DFT results

Formula, Symmetry, Case, Theory, Cell parameter a [Å], c-axis lattice parameter [Å], Calculated density [g/cc], Average nearest-neighbor distance ⟨d_NN⟩ [Å], min. Pr–1NN distance [Å], Distance from Pr to its farthest first-shell neighbor [Å]
lanthanum praseodymium chloride (LaPrCl6), P-6, under biaxial strain of +2.4% in the (0001) plane, DFT (PBEsol), 7.583, 4.167, 3.941, 2.871, 2.856, 2.981